{"compound": "the gas-phase protolysis Ga(CH3)2Cl + HCl → Ga(CH3)Cl2 + CH4", "method": "ωB97X-D3(BJ)", "interatomic distance R(Ga-Cl) of the newly created bond in the first product [Å]": 2.13, "Ga–Cl Mayer bond order in the first product (new bond)": 1.12, "net atomic charge of Ga in the first product by Hirshfeld partitioning [e]": 0.52, "r(H–C) for the bond formed in the second product [Å]": 1.10, "MBO of the newly formed H–C bond in product 2": 1.00}
{"compound": "exit-channel complex of the gas-phase TaCl5 + Ga(CH3)3 → Ta(CH3)Cl4 + Ga(CH3)2Cl ligand exchange", "system": "singlet", "method": "ωB97X-D3(BJ)", "Ga-Cl bond distance (bond that forms during the reaction) [Å]": 2.39, "Mayer bond index of the Ga-Cl bond that the reaction creates": 0.47}